DFT results

With ωB97M-V/C-PCM//B3LYP-D4, we obtain for the aqueous cleavage of the Si-O bond of SiF2-O in the ring SiF2O(SiH2O)2 (a cluster model of strained SiO2) by acid hydrolysis with H3O⁺ (3 further explicit waters, etchant at 1 mol/L, an alternative to the lowest path found, associative path) (remark: this method missed its lab check; probably too high, as the hydronium must stay beside the bond) an activation free energy at 25 °C (largest rise from the reactants or any earlier minimum) of 92.7 kJ mol⁻¹.
Calculations on the aqueous oxidation of the Si-H bond of Si(SiH3)(PH2)(OH)-H (a cluster model of silicon with phosphorus) by H2O2 (3 further explicit waters, etchant at 1 mol/L, multistep oxidation) with LC-ωPBE-D3(BJ)/SMD//B3LYP-D4 (remark: this method missed its lab check) yield an activation free energy at 25 °C (largest rise from the reactants or any earlier minimum) of 136.2 kJ mol⁻¹ and a log10 k (Eyring, per bond, k in s⁻¹, 25 °C, 1 M etchant) of -11.1.